Simulation summary

Calculations on orthorhombic BaSrAg2Ga6 (space group Amm2, no. 38) with r²SCAN yield a mean nearest-neighbour (NN) distance of strontium for a coordination number of 16 of 3.481 Å.